Calculated properties

Task: estimate the DFT-PBEsol result for Bi substituting for Ti in Sr2HfTiO6 in I4/m (1 in 4) (remark: doubtful).
Answer: total spin moment per cell 0.108 μ_B and largest local spin magnetic moment μ_spin 0.024 μ_B

Q: What does DFT-PBE give for Sn substituting for W (Sn_{W}) (site 1 of 2) in W2VN3 in Amm2 (10% Sn)?
A: The N(E) within ~0.4 eV of EF is 0.481 states/eV per atom.

Q: What does PET-MAD-S 1.6+D3(BJ) (machine-learned potential) give for the (100) InSc2YN4 surface in I-4m2 (6.9 Å film)?
A: The surface formation energy is 1.4 J/m2.

Task: estimate the DFT (LDA) result for a neutral Ti-on-Zr antisite defect (Ti_{Zr}) in ordered Zr0.25Ti0.75N in Pm-3m (32-atom cell).
Answer: N(E) within ~0.4 eV of EF 0.427 states/eV per atom

Q: What does DFT (LDA) give for Sb substituting for S (Sb_{S}) (next to 3 W) in ordered W0.5Mo0.5S2 in P-6m2 (1 in 16) (remark: doubtful: it includes the strain energy of another functional's geometry)?
A: The substitution energy is 3.1 eV.

Q: What does PBE+D3(BJ) give for NbW2MoS8 in Pmm2?
A: The N(E) within ~0.4 eV of EF is 0.229 states/eV per atom.

Task: estimate the PET-MAD-S 1.6 (machine-learned potential) result for the (110) B2 nickel monoaluminide surface in Pm-3m (4.1 Å film).
Answer: surface formation energy 1.8 J/m2

Q: What does AM05 give for a neutral C interstitial (C_{i}) in L12 CdPt3 (32-atom cell, Pt-rich) (remark: doubtful: it includes the strain energy of another functional's geometry)?
A: The ΔEf is 0.4 eV.